Compound & Space group & Case & Functional & Remark & Local magnetic moment on the Re atom in charge state -1, within its PAW sphere [μB] \\
\hline
ordered Ga$_{0.25}$Al$_{0.75}$P & P-43m, No. 215 & Re incorporated on the Ga sublattice (Re$_{Ga}$), an ordered alloy & r²SCAN & the spin is unsure & 0.43 \\